{"formula": "hydroxylated m-ZrO2(-111) with 4.5 bridging OH/nm²", "case": "reaction MoCl5 → MoCl4* + Cl*, slab cell with a surface area of 1.33 nm²", "xc": "HSE06-D3(BJ)//r2SCAN+rVV10", "remark": "not checked against measurements; other bonds change too", "ΔE_r for forming the adsorbed products from the non-interacting reactants [eV]": -4.10}
{"formula": "reaction TaCp(CO)3* → TaCp(CO)2* + CO* on Al-terminated Al3Ta(110)", "xc": "rev-vdW-DF2", "remark": "this method puts whole depositions too far uphill", "energy of reaction with all species adsorbed separately [eV]": -0.15}
{"formula": "the reaction ScCl2* → ScCl* + Cl* on Al/Sc-terminated Al3Sc(111)", "xc": "r2SCAN+rVV10//rev-vdW-DF2", "remark": "the same calculation in rev-vdW-DF2 missed its lab check", "energy barrier for the surface reaction from the adsorbed initial state [eV]": 0.93}
{"formula": "clean C54-TiSi2(001)", "case": "reaction HfI4 → HfI3* + I*, slab cell with a surface area of 1.57 nm²", "xc": "optB88-vdW//r2SCAN+rVV10", "remark": "not checked against measurements; other bonds change too; the slab has a lower form", "ΔE_r for forming the adsorbed products from the non-interacting reactants [eV]": -4.32}